DFT results

revPBE predicts that tetragonal Ba4Sc2TaNbO12 (I4/mmm) (remark: doubtful: it includes the strain energy of another functional's geometry) has an excess enthalpy over a mechanical mixture of P4/mmm Ba2ScTaO6 and P4/mmm Ba2ScNbO6 of 0.006 meV per atom.